Calculated properties

Compound	System	Functional	Remark	Reactive adsorption energy from the gas (negative if exothermic) [eV]
AlMe2(OiPr) adsorbed on amorphous SiO2 with 4.1 OH per nm²	coverage 0.69 per nm², reacted: split into AlC4H10O (on O) and CH3 (on Si), 1 Al-C bond opened	ωB97M-V//r²SCAN+rVV10	the same calculation in r2SCAN+rVV10 missed its lab check; one small patch, and a learned potential made the glass; counts from the monomer, though the vapour can be largely dimers; the surface is metastable, as it has a lower form; other products may be lower	-2.26
NH2 adsorbed on Si(100)-(2×1), with one Cl on each dimer atom	coverage 0.85 per nm², reacted: its N on 2 Si, inserted into a surface bond, and in the surface 1 Si-Si bond opened	r²SCAN+rVV10	not checked against measurements; electrons probably enter the slab's conduction band, so it's sensitive to the cell and method; other products may be lower	-2.51
CO<sub>2</sub> adsorbed on hydroxylated m-HfO<sub>2</sub>(-111), 2.3 terminal + 2.3 bridging OH nm⁻²	coverage 0.76 per nm², reacted: CHO3 (with OH from the surface, on Hf)	rev-vdW-DF2//r²SCAN+rVV10	not checked against measurements; other products may be lower	-0.98